DFT results

Crystal	System	Functional	Remark	Result
gaseous MoCl5(NHMe)⁻	doublet, anion of: pentachloro(methylamido)molybdenum	ωB97X-D3(BJ)	-	shortest centre–ligand Mo–Cl bond distance 2.330 Å; maximum Mo–Cl distance (central atom to ligand) 2.390 Å; r(Mo-N) 1.905 Å; smallest Cl–Mo–Cl bond angle 85 °; ∠(Cl–Mo–Cl)_max 175 °; minimum Cl-Mo-N angle 85 °
gaseous MoCl5(SH)	name: pentachloro(sulfanyl)molybdenum	ωB97X-D3(BJ)	-	shortest centre–ligand Mo–Cl bond distance 2.260 Å; maximum Mo–Cl distance (central atom to ligand) 2.295 Å; r(Mo-S) 2.309 Å; smallest Cl–Mo–Cl bond angle 84 °; ∠(Cl–Mo–Cl)_max 159 °; minimum Cl-Mo-S angle 73 °
gaseous MoCl5(NH2Me)	-	PBE0-D3(BJ)	-	min. d(Mo-Cl) (central atom–ligand) 2.216 Å; longest Mo-Cl bond length, centre to ligand 2.306 Å; d(Mo-N), centre to ligand 2.295 Å; IAO partial charge of the central Mo atom 1.25 e; atoms-in-molecules (AIM) charge of the central Mo atom 2.16 e
gaseous MoCl5(SMe)	name: pentachloro(methanethiolato)molybdenum	ωB97X-D3(BJ)	-	shortest centre–ligand Mo–Cl bond distance 2.222 Å; maximum Mo–Cl distance (central atom to ligand) 2.371 Å; r(Mo-S) 2.478 Å; smallest Cl–Mo–Cl bond angle 87 °; ∠(Cl–Mo–Cl)_max 172 °; minimum Cl-Mo-S angle 67 °
gaseous MoCl6⁺	doublet, rearranged, cation of: molybdenum hexachloride	ωB97X-D3(BJ)	-	shortest Mo–Cl interatomic distance 2.168 Å
gaseous MoCl4(NH2)	name: amidotetrachloromolybdenum	ωB97X-D3(BJ)	-	shortest centre–ligand Mo–Cl bond distance 2.234 Å; maximum Mo–Cl distance (central atom to ligand) 2.299 Å; r(Mo-N) 1.864 Å; smallest Cl–Mo–Cl bond angle 91 °; ∠(Cl–Mo–Cl)_max 174 °; minimum Cl-Mo-N angle 87 °
gaseous MoCl5(py)	py: pyridine	PBE0-D3(BJ)	-	min. d(Mo-Cl) (central atom–ligand) 2.251 Å; longest Mo-Cl bond length, centre to ligand 2.319 Å; d(Mo-N), centre to ligand 2.295 Å; IAO partial charge of the central Mo atom 1.25 e; atoms-in-molecules (AIM) charge of the central Mo atom 2.18 e
gaseous MoCl4I	name: tetrachloroiodomolybdenum	ωB97X-D3(BJ)	-	shortest centre–ligand Mo–Cl bond distance 2.214 Å; maximum Mo–Cl distance (central atom to ligand) 2.285 Å; r(Mo-I) 2.541 Å; smallest Cl–Mo–Cl bond angle 90 °; ∠(Cl–Mo–Cl)_max 178 °; minimum Cl-Mo-I angle 89 °
gaseous MoCl3Br2⁺	singlet, cation of: dibromotrichloromolybdenum	ωB97X-D3(BJ)	a ground state's spin is unsure	shortest centre–ligand Mo–Cl bond distance 2.203 Å; maximum Mo–Cl distance (central atom to ligand) 2.216 Å; shortest centre–ligand Mo–Br bond distance 2.276 Å; maximum Mo–Br distance (central atom to ligand) 2.351 Å; Br–Mo–Br angle 111 °; minimum Br-Mo-Cl angle 86 °
gaseous MoCl4Br	name: bromotetrachloromolybdenum	ωB97X-D3(BJ)	-	shortest centre–ligand Mo–Cl bond distance 2.188 Å; maximum Mo–Cl distance (central atom to ligand) 2.279 Å; r(Mo-Br) 2.369 Å; minimum Br-Mo-Cl angle 88 °; largest bromine–molybdenum–chlorine bond angle 122 °; smallest Cl–Mo–Cl bond angle 88 °
gaseous MoCl4(NMe2)⁻	triplet, anion of: tetrachloro(dimethylamido)molybdenum	ωB97X-D3(BJ)	-	shortest centre–ligand Mo–Cl bond distance 2.346 Å; maximum Mo–Cl distance (central atom to ligand) 2.400 Å; r(Mo-N) 1.867 Å; smallest Cl–Mo–Cl bond angle 88 °; ∠(Cl–Mo–Cl)_max 168 °; minimum Cl-Mo-N angle 96 °
gaseous MoCl3(NH2)2	-	PBE0-D3(BJ)	-	min. d(Mo-Cl) (central atom–ligand) 2.241 Å; longest Mo-Cl bond length, centre to ligand 2.305 Å; d(Mo-N), centre to ligand 1.911 Å; IAO partial charge of the central Mo atom 1.38 e; atoms-in-molecules (AIM) charge of the central Mo atom 2.22 e